| formula | space group | case | method | workfunction [eV] |
|---|---|---|---|---|
| (10-12) hexagonal Sc3SiN2 surface | P63/mmc, #194 | - | r²SCAN+rVV10 | 3.24 |
| (111) cubic MoZn surface | Fd-3m, #227 | - | r2SCAN | 4.63 |
| (100) orthorhombic BaCuSn2 surface | Cmcm, #63 | - | r2SCAN | 3.25 |
| (11-20) hexagonal WMoC2 surface | P-6m2, #187 | - | r2SCAN | 4.48 |
| WNi4 | I4/m | (101) surface, no spin | r2SCAN | 4.74 |
| (001) orthorhombic Hf3Zr2Ge3 surface | Cmcm, #63 | - | r2SCAN | 3.41 |
| (100) cubic MnSb3 surface | Im-3, #204 | - | r2SCAN | 4.75 |
| DyPdSn | Pnma | (100) surface | r2SCAN | 2.77 |
| (112) tetragonal WPd7 surface | I4/mmm, #139 | - | r2SCAN | 4.79 |
| (112) tetragonal Zr3Zn surface | I4/mmm, #139 | - | PBEsol | 4.11 |
| (10-11) trigonal YCu2P2 surface | P-3m1, #164 | - | r2SCAN | 4.41 |
| (010) orthorhombic Ti5ON4 surface | Immm, #71 | - | r2SCAN | 2.61 |